First-principles data

Co2 Nb1 Si2 [I4/mmm, No. 139], +2.4% biaxial strain in the (100) plane by LDA → electronic DOS in a window of about ±0.2 eV centered on the Fermi energy 0.527 states/eV per atom, strain energy per atom 16.47 meV/atom, average in-plane stress (tensile positive) 8.612 GPa
Nb1 Si2 Ti2 [P4/mbm, No. 127], +3% uniaxial strain along [110] by OFR2 → electronic DOS in a window of about ±0.2 eV centered on the Fermi energy 0.472 states/eV per atom, strain energy per atom 11.06 meV/atom, axial stress under uniaxial loading (tensile positive) 7.694 GPa
Rh3 Sb1 [Pm-3m, No. 221], +1.2% biaxial strain in the (001) plane by HISS → electronic DOS in a window of about ±0.2 eV centered on the Fermi energy 0.211 states/eV per atom, average Fermi velocity 5.128 10⁵ m/s, strain energy per atom 5.269 meV/atom, average in-plane stress (tensile positive) 4.708 GPa
MgZr2C [R3m] by rSCAN → electronic DOS in a window of about ±0.2 eV centered on the Fermi energy 0.660 states/eV per atom, average Fermi velocity 3.114 10⁵ m/s
MoNi [P4/nmm] by GGA-PBEsol → electronic DOS in a window of about ±0.2 eV centered on the Fermi energy 1.197 states/eV per atom, average Fermi velocity 2.151 10⁵ m/s
Ta2Al3Pb [Fmmm] by optB88-vdW → electronic DOS in a window of about ±0.2 eV centered on the Fermi energy 0.362 states/eV per atom
Ni3 Si1 Zn2 [R-3m, No. 166] by mBEEF → electronic DOS in a window of about ±0.2 eV centered on the Fermi energy 0.330 states/eV per atom
Au2 Cd1 Sn1 [Pm, No. 6] by HSE12 → electronic DOS in a window of about ±0.2 eV centered on the Fermi energy 0.276 states/eV per atom, average Fermi velocity 10.57 10⁵ m/s